Computed values

Calculations on the (001) surface of Mg4PdBi in C2/c (10.5 Å film) with HSE06 hybrid DFT yield a calculated E_gap of 0.00 eV.
With r2SCAN meta-GGA, we obtain for Ti6TaMoCu4 in #139 a calculated E_gap of 0.00 eV.
With r²SCAN+D3(BJ), we obtain for As7P in #1 (remark: doubtful: the gap is so narrow that the bands may be crossed or inverted) a calculated E_gap of 0.03 eV.
With HSE06 hybrid DFT, we obtain for the (010) surface of Ge2Bi2Se5 in Cm (5.7 Å film) a calculated E_gap of 1.71 eV.